Simulation summary

With SOGGA, we obtain for Ga substituting for Ta in Ba2BiTaO6 (R-3) (1 in 4) (remark: doubtful: it includes the strain energy of another functional's geometry) an energy of substitution of 6.14 eV.